First-principles data

compound & space group & case & theory & remark & result \\
\hline
Co9Ge4B2 & I-42m & - & r²SCAN+DMFT at 600 K with a fixed double counting & with mostly assumed scattering & electronic contribution to the thermal conductivity of the paramagnetic phase at 600 K (DMFT) 16.3 W/mK \\
AlB2-type ScB2 & P6/mmm & spin-orbit: if heavy & phonons alone in r²SCAN, at 300 K & - & phonon-limited electrical resistivity at room temperature (r2SCAN, including any spin-orbit correction) 8.65 μΩ·cm; r2SCAN electron mean free path at room temperature, including any spin-orbit correction 13.5 nm \\